DFT results

compound; theory; density of states within about 0.2 eV of the Fermi level [states/eV per atom]; mean Fermi velocity [10⁵ m/s]; Drude plasma energy (mean over directions) [eV]; resistivity times mean free path, ρλ (mean over directions) [10⁻¹⁶ Ω m²]; experimental value
rock-salt titanium mononitride; r2SCAN meta-GGA; 0.409; 7.266; 7.870; 5.992; plasma energy 7 eV